{"formula": "Zr₂SSe₂Te", "sg": "Pm", "case": "nanosheet, 2-layer", "xc": "PBE+D3(BJ)", "remark": "doubtful", "electronic DOS in a window of about ±0.2 eV centered on the Fermi energy [states/eV per atom]": 0.127}
{"formula": "Ti₂CN", "sg": "P4/mmm", "xc": "DFT (PBE)", "electronic DOS in a window of about ±0.2 eV centered on the Fermi energy [states/eV per atom]": 0.309, "avg. Fermi velocity vF [10⁵ m/s]": 6.086}
{"formula": "WTiC2", "sg": "R-3m", "case": "(10-10) surface, 5.3 Å film", "xc": "DFT (PBE)", "electronic DOS in a window of about ±0.2 eV centered on the Fermi energy [states/eV per atom]": 0.469}
{"formula": "β-molybdenum monoboride", "case": "(001) slab, slab thickness = 9.2 Å", "xc": "DFT-LDA", "electronic DOS in a window of about ±0.2 eV centered on the Fermi energy [states/eV per atom]": 0.640}
{"formula": "Ti₂Ni₂GeSi", "sg": "Pmn2₁", "case": "(100) slab, slab thickness = 5.5 Å", "xc": "DFT (PBE)", "electronic DOS in a window of about ±0.2 eV centered on the Fermi energy [states/eV per atom]": 1.179}
{"formula": "Nb₂RhGa intermetallic", "sg": "Pmmm", "case": "(110) slab, slab thickness = 4.6 Å", "xc": "WC", "electronic DOS in a window of about ±0.2 eV centered on the Fermi energy [states/eV per atom]": 1.141}
{"formula": "titanium molybdenum sulfide (TiMoS₄)", "sg": "Pm", "case": "nanosheet, 1L", "xc": "PBE+D3(BJ)", "electronic DOS in a window of about ±0.2 eV centered on the Fermi energy [states/eV per atom]": 0.545}
{"formula": "Ba2CuO3", "case": "(001) film, about 13 Å thick (on the ordered crystal's own axes), with Sr for the outermost Ba", "xc": "DFT (PBEsol)", "remark": "doubtful", "electronic DOS in a window of about ±0.2 eV centered on the Fermi energy [states/eV per atom]": 0.111, "spin polarization P close to the Fermi level [%]": 2.66}
{"formula": "calcium palladium arsenide (CaPd₂As₂)", "sg": "I4/mmm", "case": "(100) slab, slab thickness = 8.6 Å", "xc": "DFT-LDA", "remark": "doubtful", "electronic DOS in a window of about ±0.2 eV centered on the Fermi energy [states/eV per atom]": 0.462}
{"formula": "TiRuNiAl", "sg": "P4mm", "case": "(110) surface, 8.6 Å film", "xc": "DFT (PBEsol)", "electronic DOS in a window of about ±0.2 eV centered on the Fermi energy [states/eV per atom]": 0.487}
{"formula": "Al₂NP", "sg": "R3̄m", "case": "(112̄0) slab, slab thickness = 4.7 Å", "xc": "DFT (PBEsol)", "electronic DOS in a window of about ±0.2 eV centered on the Fermi energy [states/eV per atom]": 0.299}
{"formula": "ordered PtGe₀.₅Si₀.₅", "sg": "Pmn2₁", "xc": "DFT (PBE)", "electronic DOS in a window of about ±0.2 eV centered on the Fermi energy [states/eV per atom]": 0.229}
{"formula": "L12 Fe₃Pt", "case": "(111) slab, slab thickness = 8.6 Å", "xc": "r2SCAN meta-GGA", "electronic DOS in a window of about ±0.2 eV centered on the Fermi energy [states/eV per atom]": 1.164, "spin polarization P close to the Fermi level [%]": -64.96, "highest spin moment of any atom [Bohr magnetons]": 3.187}
{"formula": "TiWRh₂ intermetallic", "sg": "P4/mmm", "case": "(110) slab, slab thickness = 7.9 Å", "xc": "DFT (PBE)", "electronic DOS in a window of about ±0.2 eV centered on the Fermi energy [states/eV per atom]": 1.041}
{"formula": "C1b MnPtSb", "case": "(110) slab, slab thickness = 6.5 Å", "xc": "DFT (PBE)", "remark": "doubtful", "electronic DOS in a window of about ±0.2 eV centered on the Fermi energy [states/eV per atom]": 0.302, "spin polarization P close to the Fermi level [%]": 48.00}
{"formula": "NiCu₅ intermetallic", "sg": "C2/m", "case": "(100) slab, slab thickness = 4.1 Å", "xc": "r2SCAN meta-GGA", "electronic DOS in a window of about ±0.2 eV centered on the Fermi energy [states/eV per atom]": 0.407}
{"formula": "VGeSn", "sg": "Fdd2", "case": "(010) slab, slab thickness = 9.0 Å", "xc": "r2SCAN meta-GGA", "electronic DOS in a window of about ±0.2 eV centered on the Fermi energy [states/eV per atom]": 0.678, "spin polarization P close to the Fermi level [%]": 32.01, "highest spin moment of any atom [Bohr magnetons]": 2.307}
{"formula": "WC-type niobium mononitride", "sg": "P6̄m2", "case": "(112̄0) slab, slab thickness = 5.8 Å", "xc": "DFT-LDA", "electronic DOS in a window of about ±0.2 eV centered on the Fermi energy [states/eV per atom]": 0.621}
{"formula": "WGeSi", "sg": "Cmcm", "case": "(001) slab, slab thickness = 9.2 Å", "xc": "DFT (PBEsol)", "electronic DOS in a window of about ±0.2 eV centered on the Fermi energy [states/eV per atom]": 0.625}
{"formula": "FeSi-type AuBe", "case": "(001) slab, slab thickness = 4.7 Å", "xc": "DFT (PBE)", "electronic DOS in a window of about ±0.2 eV centered on the Fermi energy [states/eV per atom]": 0.389}
{"formula": "Al (aluminum)", "xc": "DFT (PBEsol)", "electronic DOS in a window of about ±0.2 eV centered on the Fermi energy [states/eV per atom]": 0.392, "avg. Fermi velocity vF [10⁵ m/s]": 14.90}
{"formula": "praseodymium copper oxide (PrCuO₂)", "sg": "R3̄m", "xc": "DFT (PBE)", "electronic DOS in a window of about ±0.2 eV centered on the Fermi energy [states/eV per atom]": 1.168, "avg. Fermi velocity vF [10⁵ m/s]": 0.574, "spin polarization P close to the Fermi level [%]": 100, "highest spin moment of any atom [Bohr magnetons]": 1.903}
{"formula": "AlB2-type TiB2", "sg": "P6/mmm", "case": "(11-20) surface, 10.6 Å film", "xc": "DFT (PBE)", "electronic DOS in a window of about ±0.2 eV centered on the Fermi energy [states/eV per atom]": 0.452}
{"formula": "Zr2SiGe", "sg": "Pmn21", "case": "(100) surface, 7.6 Å film", "xc": "r²SCAN+D3(BJ)", "electronic DOS in a window of about ±0.2 eV centered on the Fermi energy [states/eV per atom]": 0.428}
{"formula": "Pt₂Ga₃ intermetallic", "sg": "P3̄m1", "case": "(0001) slab, slab thickness = 15.7 Å", "xc": "DFT (PBEsol)", "remark": "doubtful", "electronic DOS in a window of about ±0.2 eV centered on the Fermi energy [states/eV per atom]": 0.223}
{"formula": "CuZnSn intermetallic", "sg": "Fmmm", "case": "(110) slab, slab thickness = 4.5 Å", "xc": "DFT (PBEsol)", "electronic DOS in a window of about ±0.2 eV centered on the Fermi energy [states/eV per atom]": 0.559}
{"formula": "RuRh intermetallic", "sg": "R3̄m", "case": "(112̄0) slab, slab thickness = 8.0 Å", "xc": "DFT (PBE)", "electronic DOS in a window of about ±0.2 eV centered on the Fermi energy [states/eV per atom]": 1.541}
{"formula": "Fe₂PtPd intermetallic", "sg": "Pmmm", "xc": "DFT-LDA", "electronic DOS in a window of about ±0.2 eV centered on the Fermi energy [states/eV per atom]": 0.659, "avg. Fermi velocity vF [10⁵ m/s]": 4.346, "spin polarization P close to the Fermi level [%]": -47.17, "highest spin moment of any atom [Bohr magnetons]": 2.883}
{"formula": "NiSi (nickel monosilicide)", "sg": "Pmmn", "case": "(001) slab, slab thickness = 4.7 Å", "xc": "DFT (PBEsol)", "electronic DOS in a window of about ±0.2 eV centered on the Fermi energy [states/eV per atom]": 0.369}
{"formula": "ScAg₂ intermetallic", "sg": "I4/mmm", "case": "(100) slab, slab thickness = 7.1 Å", "xc": "DFT (PBEsol)", "electronic DOS in a window of about ±0.2 eV centered on the Fermi energy [states/eV per atom]": 0.796}
{"formula": "Ta₃GeSi₅", "case": "(001)-oriented film, ~13 Å thick ({0001} of the parent hexagonal lattice)", "xc": "r2SCAN meta-GGA", "electronic DOS in a window of about ±0.2 eV centered on the Fermi energy [states/eV per atom]": 0.594}
{"formula": "tantalum tin sulfide (TaSnS₄)", "sg": "P2/m", "case": "nanosheet, 2-layer", "xc": "r²SCAN+D3(BJ)-ATM", "electronic DOS in a window of about ±0.2 eV centered on the Fermi energy [states/eV per atom]": 0.385}